DFT results

Q: What does binary-encounter-Bethe (BEB) theory on Hartree-Fock orbitals with an ωB97M-V threshold give for gaseous H2O (name: water) (remark: not checked against measurements)?
A: The electron energy at which the ionization cross section peaks is 95 eV.

Q: What does binary-encounter-Bethe (BEB) theory on Hartree-Fock orbitals with an ωB97M-V threshold give for gaseous O2CH (name: the neutral radical of the formato ligand) (remark: not checked against measurements; its ionization threshold is unsure)?
A: The electron energy at which the ionization cross section peaks is 101 eV.

Q: What does binary-encounter-Bethe (BEB) theory on Hartree-Fock orbitals with an ωB97M-V threshold give for gaseous C2HF (name: fluoroacetylene) (remark: not checked against measurements)?
A: The electron energy at which the ionization cross section peaks is 86 eV.

Q: What does binary-encounter-Bethe (BEB) theory on Hartree-Fock orbitals with an ωB97M-V threshold give for gaseous Me2O (name: dimethyl ether) (remark: not checked against measurements)?
A: The electron energy at which the ionization cross section peaks is 83 eV.

Task: estimate the binary-encounter-Bethe (BEB) theory on Hartree-Fock orbitals with an ωB97M-V threshold result for gaseous SiF4 (name: silicon tetrafluoride) (remark: not checked against measurements; its ionization threshold is unsure).
Answer: electron energy at which the ionization cross section peaks 123 eV

Task: estimate the binary-encounter-Bethe (BEB) theory on Hartree-Fock orbitals with an ωB97M-V threshold result for gaseous SiO (name: silicon monoxide) (remark: not checked against measurements).
Answer: electron energy at which the ionization cross section peaks 74 eV

Q: What does binary-encounter-Bethe (BEB) theory on Hartree-Fock orbitals with an ωB97M-V threshold give for gaseous CH2FCH2 (name: 2-fluoroethyl radical) (remark: not checked against measurements)?
A: The electron energy at which the ionization cross section peaks is 90 eV.

Task: estimate the binary-encounter-Bethe (BEB) theory on Hartree-Fock orbitals with an ωB97M-V threshold result for gaseous CF3CF=CHF (name: (Z)-1,2,3,3,3-pentafluoropropene) (remark: not checked against measurements).
Answer: electron energy at which the ionization cross section peaks 118 eV

Q: What does binary-encounter-Bethe (BEB) theory on Hartree-Fock orbitals with an ωB97M-V threshold give for gaseous GeOCl (name: chlorooxogermanium) (remark: not checked against measurements; its ionization threshold is unsure)?
A: The electron energy at which the ionization cross section peaks is 73 eV.

Q: What does binary-encounter-Bethe (BEB) theory on Hartree-Fock orbitals with an ωB97M-V threshold give for gaseous HCOOH (name: formic acid) (remark: not checked against measurements)?
A: The electron energy at which the ionization cross section peaks is 98 eV.

Task: estimate the binary-encounter-Bethe (BEB) theory on Hartree-Fock orbitals with an ωB97M-V threshold result for gaseous Hnacnac (name: N,N'-dimethyl-2,4-pentanediimine (enamine)) (remark: not checked against measurements).
Answer: electron energy at which the ionization cross section peaks 76 eV

Q: What does binary-encounter-Bethe (BEB) theory on Hartree-Fock orbitals with an ωB97M-V threshold give for gaseous Sn(O)H (name: hydridooxotin) (remark: not checked against measurements; its ionization threshold is unsure)?
A: The electron energy at which the ionization cross section peaks is 64 eV.